Computed values

gaseous Hf(NH3) (name: amminehafnium) was studied in ωB97M-V//ωB97X-D3(BJ) (remark: not checked against measurements), where its IE_v equals 5.26 eV and its adiabatic ionisation energy equals 5.19 eV.
Within r²SCAN+rVV10, a free-standing (011) slab of polar orthorhombic (Pca21) HfO2 with 8 cation layers (polar c axis, 1 O replaced by N on the positive surface and 1 by F on the negative surface per 37 Å² cell) (remark: not checked against measurements) is found to have a γ_surf (mean of both faces, relative to the crystal and free HF and NH3 and H2O at 0 K) of 2.13 J m⁻², an energy relative to the bulk monoclinic (P21/c) phase and free HF and NH3 and H2O at 0 K of 662.8 meV per cation, an E(parent bulk) − E(monoclinic P21/c bulk) of 44.8 meV per cation and a difference in vacuum energy level, positively poled face minus negatively poled face of -0.18 eV.
Within RPBE, Br2 adsorbate on the clean (110) surface of molybdenum (coverage 0.89 per nm², reacted: split into 2 × Br (on Mo), 1 Br-Br bond opened) (remark: the same calculation in r2SCAN+rVV10 missed its lab check) is found to have a reactive chemisorption energy, gas-phase reference (negative = exothermic) of -4.71 eV.
a free-standing (100) slab of polar orthorhombic (Pca21) ZrO2 with 6 cation layers (polarization along c, HF adsorbed on both sides, 1 per side per 26 Å² surface cell) was studied in r²SCAN+rVV10 (remark: not checked against measurements; sensitive to the arrangement of H; the k-mesh can miss a band edge), where its electron affinity measured from the bulk EC to the mean of the two surface vacuum levels equals 3.61 eV.
Hf0.5Zr0.5O2 in the polar orthorhombic Pca2_1 structure with Al replacing 6.25% and Si replacing 3.12% of the cations, charge-balanced by vacancies on 1.56% of the O sites (fully relaxed, single Zr15Hf14Al2SiO63 SQS) was studied in r2SCAN meta-GGA (remark: not checked against measurements; the polar phase is strongly distorted), where its mean electronic dielectric constant equals 4.72.
A Ga atom (bonded to 4 O; to 5 O without the defect; 3.66 Å from the defect) at an O vacancy holding one H (charge +1; as H on metal; the missing O was bonded to 2 Ga and 1 Zn; nearest metals Ga at 1.8 Å, Zn at 2.0 Å, Ga at 2.8 Å, Zn at 3.2 Å and In at 3.3 Å) in amorphous InGaZnO4 was studied in r2SCAN meta-GGA (remark: such values missed their lab check; a learned potential made the glass), where its ⁷¹Ga C_Q equals 22.5 MHz and its η (EFG) equals 0.34.
Within transition-state theory on r²SCAN+rVV10, the reaction O-[C4H12NSi]* + HfCpCl3 → O-Hf(C5H5)Cl2* + [C4H12NSi]Cl (HfCpCl3 = trichloro(cyclopentadienyl)hafnium) at a full inhibitor layer of bis(dimethylamino)dimethylsilane (bound by SiMe2(NMe2)2 + H* → SiC4H12N* + C2H7N; 2.1 per nm²), less one molecule per cell, on amorphous SiO2 with 4.1 OH per nm² (1.45 nm² cell, gas at 10 Pa) (remark: not checked against measurements; one patch of a glass that a learned potential made; the reference layer relaxed to a lower form; the slab has a lower form; with estimated vibrations) is found to have a log10 of the pre-exponential factor for the reaction from the adsorbed state in s⁻¹ at 250 °C of 12.6 and a log10 of the rate constant from the adsorbed state in s⁻¹ at 250 °C of -4.2.
oxygen vacancy near the Si4O5N2/Si(001) interface (interface 1, depth 2.8 Å into a-Si4O5N2, 2 silicon neighbors) was studied in HISS (remark: one site in one model; one charge is only metastable; the same calculation in HSE06 missed its lab check), where its Et − Ev (+2/+1), Si equals -0.20 eV.
tetragonal (P42/nmc) ZrO2 with Si on 6.25% of the cation sites (clamped to the polar phase's (001) plane at +1% biaxial strain, in its own lowest orientation, one quasi-random Zr30Si2O64 cell) was studied in r2SCAN meta-GGA (remark: the same calculation in r2SCAN+rVV10 missed its lab check; the tetragonal cell is distorted, and is tetragonal only on average), where its relative phase energy with the monoclinic film taken as zero equals 15.2 meV per formula unit.
Within TASK on r²SCAN geometries, Ge-doped GaN (P63mc, 6.25% of Ga sites substituted, 2.7×10²¹ cm⁻³) (periodically repeated neutral dopants, lattice constants fixed at the undoped r2SCAN values, no SOC) (remark: not checked against measurements) is found to have an rms electron–impurity matrix element times supercell volume at momentum transfer 0.61 Å⁻¹, 1.21 eV from the band edge of 93 eV Å³.
gaseous dmbd (dmbd: 2,3-dimethylbutadiene) was studied in PBE0-D3(BJ), where its dipole moment μ equals 0.00 D, its HOMO level equals -6.67 eV, its theoretical HOMO-LUMO gap (E_LUMO − E_HOMO) equals 5.83 eV, its zero-point energy equals 373.1 kJ mol⁻¹ and its standard absolute entropy, 298 K equals 329 J/(mol K).
An O atom (bonded to 1 H at 0.97 Å and 2 Al at 1.83 to 1.91 Å; bonded to the added H; 2.6 Å into the amorphous Al2O3 from the interface) at an O vacancy with added 2 H (charge +2; 1.2 Å into the amorphous Al2O3 from the interface) in a stack of amorphous Al2O3 on amorphous InGaZn4O7 was studied in PBEsol ΔSCF on HSE06 geometries (remark: atoms' shifts narrowly missed their lab check; one small model of the interface; includes a wider rearrangement of the stack; includes this model's interface dipole), where its O 1s chemical shift from the average binding energy in the bulk-like region of the amorphous InGaZn4O7 in the absence of the defect equals 2.32 eV, its initial-state (IS) core-level shift ΔEIS of O 1s, with the mean binding energy inside the defect-free amorphous InGaZn4O7 taken as zero equals 0.63 eV and its screening contribution to the O 1s binding-energy shift with respect to the average inside the a-InGaZn4O7 without the defect equals 1.69 eV.
Ti on Ga's site next to interstitial O in β-Ga2O3 (space group C2/m) (in its lowest form at each charge) was studied in HSE06 hybrid DFT (remark: it may have changed its form; not checked against measurements), where its change in defect formation energy at -2% biaxial strain in the (001) plane for charge state -1, with the Fermi level at the VBM equals 362 meV.
the gas-phase ion-pair formation e⁻ + AlH(tBu) → AlH⁻ + tBu⁺ + e⁻ was studied in PBE0-D3(BJ)//ωB97X-D3(BJ) (remark: not checked against measurements), where its thermodynamic threshold energy at 0 K equals 7.86 eV.
F_Al in Al3Ti(110) (Al termination, depth 5.4 Å) (F moves off-site on relaxation) was studied in BEEF-vdW on rescaled rev-vdW-DF2 geometries (remark: the same calculation in rev-vdW-DF2 missed its lab check on pure metals), where its substitutional formation energy E_f (μ_F from gaseous HF minus 1/2 H2, μ_Al from bulk solid Al) equals 2.25 eV.
Within LAK, the Y-for-Hf substitution in a metal-insulator-metal structure of monoclinic HfO2(010) with Mo(110) contacts and 5.6 nm⁻² of excess O (in m-HfO2, 3.0 Å from the outermost atomic plane of the electrode at interface 1, coordinated by 7 O, 9.4×10¹³ cm⁻²) (remark: one site in one model; includes another atom's leaving its site; another form of the defect shifts it differently; only its sign was checked against measurements) is found to have an electron barrier shift (positive for an increase in effective work function) of 0.04 eV.
P42/mnm SnO2 with [S_O] = 1.1×10²¹ cm⁻³ (2.08% of O sites) (periodic array of neutral dopants, at the undoped r2SCAN lattice, site symmetry m, no spin-orbit coupling) was studied in HSE06 on r²SCAN geometries (remark: not checked against measurements; another form is close in energy, and other methods may prefer it), where its theoretical mean energy of the S p level in the gap (above the valence band edge) equals 0.66 eV, its theoretical bottom of the S p level in the gap (above the valence band edge) equals 0.63 eV, its theoretical top of the S p level in the gap (above the valence band edge) equals 0.68 eV, its occupation of the in-gap S p state equals 100 % and its share on S of the S p level in the gap equals 50 %.
the third intermediate in the aqueous cleavage of the Ge-O bond of GeCl3-OGeH3 (a cluster model of GeO2) by HF2⁻ (3 further explicit waters, etchant at 1 mol/L, associative path; at this point: adduct) was studied in ωB97M-V/SMD//B3LYP-D4, where its Ge(central)–O(leaving) Wiberg index equals 0.43, its intrinsic atomic orbital partial charge on the central germanium atom equals 1.33 e, its intrinsic atomic orbital (IAO) charge of the departing oxygen equals -0.77 e and its Wiberg bond order (WBO) of the new germanium–fluorine bond equals 0.48.
Within LAK on r²SCAN geometries, an O atom (bonded to 1 In, 1 Ga and 1 Zn at 1.83 to 2.30 Å) in amorphous 3:1:2 indium-gallium-zinc oxide (defect-free quenched configuration #6) (remark: such values missed their lab check; a learned potential made the glass) is found to have a C_Q (e²qQ/h) of ¹⁷O of 2.59 MHz.
Beryllium incorporated on the magnesium sublattice in MgO (charge q = 0, with off-site relaxation of Be, n_def = 1×10²⁰ cm⁻³) was studied in r²SCAN + T-matrix and Boltzmann transport (remark: this method missed its lab check), where its average inverse relaxation time for phonon-defect scattering at 2 THz (force-constant change ΔK only) equals 0.48 ns⁻¹, its average inverse relaxation time for phonon-defect scattering at 3 THz (force-constant change ΔK only) equals 3.0 ns⁻¹, its average inverse relaxation time for phonon-defect scattering at 4 THz (force-constant change ΔK only) equals 17 ns⁻¹, its average inverse relaxation time for phonon-defect scattering at 6 THz (force-constant change ΔK only) equals 160 ns⁻¹, its average inverse relaxation time for phonon-defect scattering at 8 THz (force-constant change ΔK only) equals 86 ns⁻¹ and its average inverse relaxation time for phonon-defect scattering at 12 THz (force-constant change ΔK only) equals 120 ns⁻¹.
Ta (space group #229) (tensile axis ∥ [100], all other σij = 0) was studied in r2SCAN meta-GGA, where its shortest Ta–Ta bond length at peak stress among bonds present in the unstrained crystal equals 2.93 Å and its length of the longest original Ta–Ta bond at the stress maximum equals 3.84 Å.
Within scalar-relativistic r²SCAN, an isolated pair of neutral K and Tc atoms (lowest electronic state found) is found to have a highest occupied molecular orbital (HOMO) energy at r = 1.2 Å of -4.50 eV, a highest occupied molecular orbital (HOMO) energy at r = 1.3 Å of -4.07 eV, a highest occupied molecular orbital (HOMO) energy at r = 1.4 Å of -3.85 eV, a highest occupied molecular orbital (HOMO) energy at r = 1.5 Å of -4.07 eV, a highest occupied molecular orbital (HOMO) energy at r = 1.6 Å of -3.88 eV and a highest occupied molecular orbital (HOMO) energy at r = 1.8 Å of -3.35 eV.
Within DD-PBE0 on HSE06 geometries, Mg on In's site next to a vacancy of O in bixbyite In2O3 (space group Ia-3) (charge +2, spin 1/2, on the In site with 6 O at a mean 2.19 Å, about C1 symmetry) is found to have a total spin-up minus spin-down population of the In atoms of -0.02 electrons, a total spin-up minus spin-down population of the Mg atoms of -0.01 electrons and a total spin-up minus spin-down population of the O atoms of 1.03 electrons.
Within HSE06 on r²SCAN+rVV10 geometries, (Mg, Hf)-codoped w-GaN with Mg on 16.7% and Hf on 16.7% of cation sites ((0001)-oriented film at -2% biaxial strain, single Ga32Mg8Hf8N48 special quasirandom structure) (remark: this method missed its lab check) is found to have a theoretical energy gap (counting any defect levels) of 2.92 eV.